bare Ru(0001) slab, surface Ru atom (bonded to 9 Ru, and to O of the adsorbate; 0.1 Å above the adsorbate-free surface's top heavy atom; one of 3 alike) beside intact adsorbed RuO4, surface coverage 0.99 nm⁻² by r²SCAN ΔSCF on r²SCAN+rVV10 geometries (remark: its lab check passed, but had no case like this; partly dissociated, with a bond stretched by over 18%; at best metastable, as a reacted form is lower) -> Ru 3d5/2 core-electron binding energy (CEBE) from E_F on a scale anchored to one measured line 279.94 eV, E_B(Ru 3d5/2) − E_B(substrate Ru 3d5/2) -0.05 eV, initial-state contribution to the Ru 3d5/2 core-level shift relative to the substrate peak 0.01 eV, final-state component of the Ru 3d5/2 CLS (referenced to the substrate line) -0.06 eV